[r2SCAN+rVV10] bare W(110) surface, isopropoxodimethylaluminium adsorbed on a full inhibitor layer of acetic acid (bound by AcOH → C2H3O2* + ½ H2; 7.4 per nm²), less one molecule per cell,, 1.48 nm² periodic slab model (remark: a better pose may have been missed; the adsorbed precursor has a lower state, perhaps behind a barrier): shortest aluminum–hydrogen distance, from the molecule to an inhibitor = 2.75 Å, precursor Al height relative to the top of the undisturbed layer (highest heavy atom) = 3.1 Å, Q_Bader(adsorbate) = 0.00 e